Computed values

Crystal  Space group  System  Functional  Remark  Result
clean β-Ga2O3(010) surface  -  C atom (bonded to H and 2 C, and to Ga of the surface) of intact adsorbed acetylacetone (enol), coverage 0.73 per nm²  HSE06 ΔSCF on r²SCAN+rVV10 geometries  its lab check passed, but had no case like this; the surface is metastable, as it has a lower form; at best metastable, as a reacted form is lower; a bond of the surface opens  binding energy Eb of the carbon 1s level with respect to the vacuum level of the surface without adsorbates (calibrated to one measured line) 290.02 eV
amorphous In-Ga mixed oxide with a molar In-to-Ga ratio of 2:1  -  Ga atom (bonded to 5 O at 1.88 to 2.06 Å), defect-free, quenched sample 8  r²SCAN with semicore states  such values missed their lab check; a learned potential made the glass  gallium-71 quadrupolar coupling C_Q -19.8 MHz
amorphous In-Ga-Zn oxide (In:Ga:Zn = 1:2:1)  -  metal with a share of the trapped electrons at interstitial H (charge -1; with two electrons trapped on metals)  HSE06 on r²SCAN geometries  such values missed their lab check, which had only other elements; a learned potential made the glass; some sites may ionize in a larger cell; most sites include a lasting rearrangement of the glass; most sites are probably less stable than at charge +1  average absolute ¹¹⁵In quadrupole coupling constant C_Q over 27 sites occupied by In 359 MHz; ¹¹⁵In nuclear quadrupole coupling constant C_Q (absolute value, minimum over 27 indium sites) 217 MHz; magnitude of the ¹¹⁵In NQCC C_Q, highest of 27 In-occupied sites 549 MHz; 1σ scatter of absolute ¹¹⁵In C_Q values over 27 sites occupied by In 81 MHz; mean abs(C_Q) of ¹¹⁵In bonded to 3 O (9 sites) 393 MHz; mean abs(C_Q) of ¹¹⁵In bonded to 4 O (13 sites) 335 MHz
a-InGaZnO4 (low density, 5.24 g/cc)  -  O atom (bonded to 2 In, 1 Ga and 1 Zn; 2.89 Å from the defect) at an O vacancy with one H 2.8 Å away (charge -1; as H on metal; the missing O was bonded to 2 Ga and 2 Zn; the metals nearest to the vacant site are Ga at 1.5 Å, Ga at 1.6 Å, Zn at 2.5 Å, Zn at 2.8 Å and Ga at 3.6 Å)  LAK on r²SCAN geometries  such values missed their lab check; a learned potential made the glass; metals trap two of the electrons, and in HSE06 such forms are almost never as stable as charge +1  oxygen-17 quadrupolar coupling C_Q -1.91 MHz
one N atom on free-standing graphene with a trivacancy  -  -  rev-vdW-DF2 on r²SCAN+rVV10 geometries  barely checked against measurements  binding energy Eb at the lowest-energy site (with respect to the isolated atom, positive for binding) 8.35 eV; deepest-site energy with respect to half a N2 molecule -3.23 eV; ΔE vs a pristine-sheet adatom (deepest site) -7.56 eV
α-aluminium oxide  -  H_i-C_O associate, net spin 0 μB at charge +1 and 1 μB at charge 0  HISS  a lower electronic state was found; such values missed their lab check  vertical photoluminescence energy for electron capture at charge +1 1.01 eV; vertical excitation energy from the defect level to the CBM, initial charge state 0 8.42 eV; vertical emission energy for radiative hole capture at charge state 0 1.03 eV; vertical excitation energy from the VBM to the defect level, initial charge state +1 8.44 eV
dimerized Ge(100) (2×1) fully covered by OH/H pairs, one per dimer, with the OH groups in line along one side of the row  -  F atom (bonded to Ge of the surface; F-surface Ge 1.74 Å) of reacted ClF3 (split into ClF (with no bond to the surface) and 2 × F (on Ge)), coverage 0.78 per nm²  HSE06 ΔSCF on r²SCAN+rVV10 geometries  not checked against measurements; other products may be lower  core-level F 1s binding-energy shift relative to F bonded to Cl in gaseous ClF3, a mean over 3 such atoms -4.32 eV
amorphous In-Zn mixed oxide with a molar In-to-Zn ratio of 1:3  -  O atom (bonded to 1 In and 3 Zn; 3.07 Å from the defect) at an O vacancy holding one H (charge -1; as H on metal; the missing O was bonded to 1 In and 3 Zn; nearest metals Zn at 1.9 Å, Zn at 2.1 Å, Zn at 2.1 Å, In at 2.2 Å and Zn at 3.1 Å)  LAK on r²SCAN geometries  such values missed their lab check; a learned potential made the glass; it may ionize in a larger cell; metals trap two of the electrons, and in HSE06 such forms are almost never as stable as charge +1  oxygen-17 quadrupolar coupling C_Q 3.86 MHz
Sb atom on the Si dangling-bond site, back-bonded to two Si and one O, near the HfO2/Si(001) interface  -  0.6 Å into the Si from interface 2, the lower (001) face of Si against HfO2  HSE06  one site in one model; shallow levels aren't counted  stable charge state throughout the Si band gap 0.00 e
Ru  P63/mmc  ordered alloy with Sb on 1 of 16 Ru sites, neutral Ru15Sb cell of symmetry P-6m2, in tension along [0001], other stresses relaxed  PBEsol  -  true stress at 1% tensile strain 4.96 GPa; true stress at 2.5% tensile strain 11.8 GPa; true stress at 5% tensile strain 21.8 GPa; true stress at 7.5% tensile strain 29.7 GPa; true stress at 10% tensile strain 34.7 GPa; true stress at 11.2% tensile strain 35.8 GPa
a-InGaZnO (In:Ga:Zn = 2:3:1)  -  O atom (bonded to 1 In, 1 Ga and 2 Zn; 3.69 Å from the defect) at an O vacancy holding one H (charge -1; as H on metal; the missing O was bonded to 1 In, 2 Ga and 1 Zn; nearest metals Zn at 1.6 Å, Ga at 2.0 Å, Ga at 2.1 Å, In at 2.5 Å and Ga at 2.9 Å)  LAK on r²SCAN geometries  such values missed their lab check; a learned potential made the glass; it may ionize in a larger cell; metals trap two of the electrons, and in HSE06 such forms are almost never as stable as charge +1  oxygen-17 quadrupolar coupling C_Q -3.71 MHz
titanium disilicide  Cmcm  unsupported 0.71-nm-thick nanosheet with (001) faces, made, 4 atomic layers  PBEsol on rescaled r²SCAN geometries  this method missed its lab check on elements' work functions  Φ 4.51 eV